Crystal	Case	Method	Remark	Result
a-Al₂O₃ (7.2 OH/nm²)	surface Al atom (bonded to 5 O, and to O of the adsorbate; 1.9 Å below the adsorbate-free surface's top heavy atom) beside intact adsorbed HCOOH, coverage = 0.90/nm2	HSE06 ΔSCF on r²SCAN+rVV10 geometries	one small patch, and a learned potential made the glass; the surface is metastable, as it has a lower form; at best metastable, as a reacted form is lower	core-level Al 2p3/2 binding-energy shift (relative to the substrate's own line) 0.92 eV
clean NiAl(110)	surface Al atom (bonded to 6 Ni and 4 Al, and to Cl of the adsorbate; 0.1 Å above the adsorbate-free surface's top heavy atom; one of 2 alike) beside intact adsorbed BCl3, coverage = 1.08/nm2	PBEsol ΔSCF on r²SCAN+rVV10 geometries	its lab check passed, but had no case like this	core-level Al 2p3/2 binding-energy shift (relative to the substrate's own line) 0.46 eV
clean RuAl(110)	surface Al atom (bonded to 6 Ru and 3 Al, and to O of the adsorbate; level with the adsorbate-free surface's top heavy atom; one of 2 alike) beside reacted SiMe3(OMe) (split into C3H9OSi (on Al and Ru) and CH3 (on Al and Ru)), coverage = 1.00/nm2	RPBE ΔSCF on r²SCAN+rVV10 geometries	its lab check passed, but had no case like this; other products may be lower	core-level Al 2p3/2 binding-energy shift (relative to the substrate's own line) 0.60 eV
bare (010) surface of NiSi (space group Pnma, b < a and b < c)	Al atom (bonded to 3 C, and to 2 Ni of the surface) of intact adsorbed AlMe3, coverage = 0.89/nm2	PBEsol ΔSCF on r²SCAN+rVV10 geometries	not checked against measurements; the thin slab distorts; the surface is metastable, as it has a lower form; at best metastable, as a reacted form is lower	core-level Al 2p3/2 binding-energy shift (relative to Al bonded to 3 C in gaseous AlMe3, after adding the adsorbate-free surface's work function) -1.73 eV
Ru(0001) with a quarter monolayer of atomic oxygen adsorbed at hcp hollows in a (2×2) arrangement	Al atom (bonded to 3 N, and to O of the surface) of intact adsorbed Al(NMe2)3, coverage = 0.99/nm2	RPBE ΔSCF on r²SCAN+rVV10 geometries	not checked against measurements	core-level Al 2p3/2 binding-energy shift (relative to Al bonded to 3 N in gaseous Al(NMe2)3, after adding the adsorbate-free surface's work function) -0.47 eV
clean AlN(101̄0)	surface Al atom (bonded to H and 3 N; 0.1 Å above the adsorbate-free surface's top heavy atom) beside reacted SiH4 (split into SiH3 (on N) and H (on Al)), coverage = 1.08/nm2	r²SCAN ΔSCF on r²SCAN+rVV10 geometries	its lab check passed, but had no case like this; other products may be lower	core-level Al 2p3/2 binding-energy shift (relative to the substrate's own line) 0.50 eV; initial-state part of the Al 2p3/2 shift (relative to the substrate's own line) 0.30 eV; final-state (screening) part of the Al 2p3/2 shift (relative to the substrate's own line) 0.20 eV
gaseous methylaluminium (AlMe)	Al atom (bonded to C), in the isolated-molecule limit	HSE06 ΔSCF on r²SCAN+rVV10 geometries	its lab check passed, but lacked some of these elements	core-level Al 2p3/2 binding-energy shift (relative to Al bonded to 3 Cl in gaseous AlCl3) -1.83 eV
α-cristobalite SiO₂(101) slab with single (Q3) silanols at a coverage of 4.9 nm⁻²	Al atom (in C6H19AlHfN3O2; bonded to 2 O, and to 2 O of the surface) of the adsorbed product of the step Al-O-H* + Hf(NMe2)4 → Al-O-Hf(NMe2)3* + HNMe2 (earlier: AlMe3 monomer binds at O-H and loses Me as CH4, then H2O replaces the grafted group's Me with OH, releasing CH4 (twice)), coverage = 0.61/nm2	HSE06 ΔSCF on r²SCAN+rVV10 geometries	not checked against measurements; the product may have lower forms	core-level Al 2p3/2 binding-energy shift (relative to Al bonded to 3 C in gaseous AlMe3) 0.69 eV
Si(100)-(2×1), with one F on each dimer atom	Al atom (in C5H13AlO; bonded to 2 C and O, and to F of the surface) of reacted AlMe2(OiPr) (turned into C5H13AlFO (with F from the slab, on Si)), coverage 0.85 per nm²	HSE06 ΔSCF on r²SCAN+rVV10 geometries	not checked against measurements; other products may be lower	core-level Al 2p3/2 binding-energy shift (relative to Al bonded to O and 2 C in gaseous AlMe2(OiPr)) -0.25 eV
clean Cu(111) surface	Al atom (bonded to 2 C and Cl, and to 3 Cu of the surface) of intact adsorbed AlMe2Cl, coverage = 1.14/nm2	r²SCAN ΔSCF on r²SCAN+rVV10 geometries	not checked against measurements	core-level Al 2p3/2 binding-energy shift (relative to Al bonded to 2 C and Cl in gaseous AlMe2Cl, after adding the adsorbate-free surface's work function) -3.04 eV; initial-state part of the Al 2p3/2 shift (relative to Al bonded to 2 C and Cl in gaseous AlMe2Cl, after adding the adsorbate-free surface's work function) -0.13 eV; final-state (screening) part of the Al 2p3/2 shift (relative to Al bonded to 2 C and Cl in gaseous AlMe2Cl, after adding the adsorbate-free surface's work function) -2.91 eV
adsorbate-free (111) surface of CoSi₂ with Si/Co/Si as its top three atomic layers	Al atom (in C3H10AlN; bonded to H and N, and to Co and Si of the surface) of reacted AlH3(NMe3) (split into C3H11AlN (on Co and Si) and H (on Co)), coverage = 0.91/nm2	RPBE ΔSCF on r²SCAN+rVV10 geometries	not checked against measurements; other products may be lower	core-level Al 2p3/2 binding-energy shift (relative to Al bonded to 3 H and N in gaseous AlH3(NMe3), after adding the adsorbate-free surface's work function) -0.07 eV
Ir(111), with a quarter layer of O in fcc hollows (2×2)	Al atom (bonded to 3 Cl, and to O of the surface) of intact adsorbed AlCl3, coverage 0.98 per nm²	PBEsol ΔSCF on r²SCAN+rVV10 geometries	not checked against measurements	core-level Al 2p3/2 binding-energy shift (relative to Al bonded to 3 Cl in gaseous AlCl3, after adding the adsorbate-free surface's work function) -2.77 eV
0.5 ML O(3-fold hollow)/Mo(110)-(2×1)	Al atom (bonded to 3 C, and to O of the surface) of intact adsorbed AlEt3, coverage = 0.89/nm2	RPBE ΔSCF on r²SCAN+rVV10 geometries	not checked against measurements; at best metastable, as a reacted form is lower	core-level Al 2p3/2 binding-energy shift (relative to Al bonded to 3 C in gaseous AlEt3, after adding the adsorbate-free surface's work function) -1.37 eV
bare (101̄0) face of beta-Si₃N₄	Al atom (in CH3Al; bonded to C, and to 3 N of the surface) of reacted AlMe2Cl (split into CH3Al (on N), CH3 (on Si) and Cl (on Si)), coverage = 0.76/nm2	r²SCAN ΔSCF on r²SCAN+rVV10 geometries	not checked against measurements; other products may be lower	core-level Al 2p3/2 binding-energy shift (relative to Al bonded to 2 C and Cl in gaseous AlMe2Cl) -0.86 eV; initial-state part of the Al 2p3/2 shift (relative to Al bonded to 2 C and Cl in gaseous AlMe2Cl) 0.60 eV; final-state (screening) part of the Al 2p3/2 shift (relative to Al bonded to 2 C and Cl in gaseous AlMe2Cl) -1.46 eV